Computed values

Within r2SCAN on HSE06 geometries, oxygen in an interstitial position neighboring a gallium dopant on a silicon site in 4H-SiC (4H polytype, charge 0, spin 1/2, on the quasi-cubic site of Si, about Cs symmetry, nucleus: Si with 4 C at 1.81 to 1.88 Å, 1.81 Å from the atom with the most spin, mean of 2 alike) (remark: the isotropic part lacks core polarization) is found to have an A_iso(²⁹Si) of 33.9 MHz and a b(²⁹Si) (A∥ = a + 2b) of 1.01 MHz.